Computed values

Task: estimate the HSE06 result for Ba2HFI2 [P-4m2] (+1.6% uniaxial strain along [110], other dimensions held).
Answer: calculated energy gap 4.49 eV